Simulation summary

With r2SCAN+U+rVV10, we obtain for CsKMoBr6 [P312] a VB1–VB2 splitting in the spin channel of the VBM of 0.00 eV.

With DFT (r2SCAN), we obtain for AcCuIrO5 [P-1] a VB1–VB2 splitting in the spin channel of the VBM of 0.18 eV.

With r2SCAN+U, we obtain for BaSrYWO6 [P-1] a VB1–VB2 splitting in the spin channel of the VBM of 0.00 eV.

With DFT (r2SCAN), we obtain for SrVH2O [I4/mcm] a VB1–VB2 splitting in the spin channel of the VBM of 0.00 eV.

Calculations on Ba2VO3F [Pmmn] with r2SCAN+U yield a VB1–VB2 splitting in the spin channel of the VBM of 0.00 eV.

Calculations on MnCr2TaO8 [Cmmm] with r2SCAN+U yield a VB1–VB2 splitting in the spin channel of the VBM of 0.20 eV.

Calculations on Cs2NaCeCl6 [Fm-3m] with r2SCAN+U yield a VB1–VB2 splitting in the spin channel of the VBM of 2.25 eV and a separation of the valence-band edges of the two spin channels of 2.26 eV.

Calculations on BaFe2OS2 [Pmmn] with DFT (r2SCAN) yield a VB1–VB2 splitting in the spin channel of the VBM of 0.00 eV.

With DFT (r2SCAN), we obtain for CmHTe [P-6m2] a VB1–VB2 splitting in the spin channel of the VBM of 0.26 eV.

With r2SCAN+U+rVV10, we obtain for CsFeI3 [C2/c] a VB1–VB2 splitting in the spin channel of the VBM of 0.00 eV.

Calculations on Cs2Y2PaS6 [C2/m] with r2SCAN+rVV10 yield a VB1–VB2 splitting in the spin channel of the VBM of 2.32 eV and a separation of the valence-band edges of the two spin channels of 2.33 eV.

Calculations on VP4O12 [C2/c] with r2SCAN+U yield a VB1–VB2 splitting in the spin channel of the VBM of 0.14 eV.